Ruddlesden–Popper Nb<sub>2</sub>SrLi<sub>2</sub>O<sub>7</sub> [No. 139]; DD-r2SCANH; calculated energy band gap 3.6 eV